{"compound": "Cs2Ni(NO3)4", "space_group": "P-1", "method": "r²SCAN+U shifted to the HSE06 gap", "refractive index at long wavelengths": 1.60, "electronic permittivity": 2.56, "refractive index at 589 nm": 1.62, "birefringence at long wavelengths": 0.088, "birefringence at 589 nm": 0.093, "Abbe number": 40}
{"compound": "Ho5Re2O12", "space_group": "C2/m", "method": "DFT-r2SCAN", "elastic constant (C46) [GPa]": 11.5}
{"compound": "AuSr2Ba2", "space_group": "No. 123", "method": "DFT-r2SCAN", "interband ε2 (3 eV)": 4.2, "interband ε2 (5 eV)": 2.5}
{"compound": "IrCoV", "space_group": "No. 194", "method": "DFT-r2SCAN", "interband ε2 (3 eV)": 35, "interband ε2 (5 eV)": 9.5}
{"compound": "MoAg2O2F4", "space_group": "No. 12", "method": "r²SCAN+rVV10", "hole mass (at 21° from [101]) [m_e]": 0.76, "hole mass (along b) [m_e]": 1.6, "hole mass (at 18° from [10−1]) [m_e]": 43}
{"compound": "ZrY5As6", "space_group": "No. 12", "method": "DFT-r2SCAN", "reflectance (450 nm) [%]": 38, "reflectance (550 nm) [%]": 39, "reflectance (633 nm) [%]": 38, "reflectance (650 nm) [%]": 38}
{"compound": "Ti4KCl11", "space_group": "No. 1", "method": "DFT-HSE06", "calculated band gap [eV]": 0.90}
{"compound": "AlTaHfC", "space_group": "No. 187", "method": "DFT-r2SCAN", "bulk modulus [GPa]": 177}